DFT results

* AlGaSc$_{2}$O$_{6}$ in R3, V$_\text{O}^{×}$ center (site 2 of 2), 40-atom cell, μ$_{i}$ = μ$_{i}$(pure element): LAK (remark: doubtful: it includes the strain energy of another functional's geometry) ΔE$_{f}$ 6.05 eV